DFT results

r2SCAN gives one I atom captured by the Al monovacancy in OsAl [No. 221] (iodine with 8 Os and 6 Al in its coordination shell) a vibrational energy ħω of I in the fixed host (lowest of three modes) of 24 meV, a vibrational energy ħω of I in the fixed host (middle of three modes) of 24 meV and a vibrational energy ħω of I in the fixed host (highest of three modes) of 24 meV.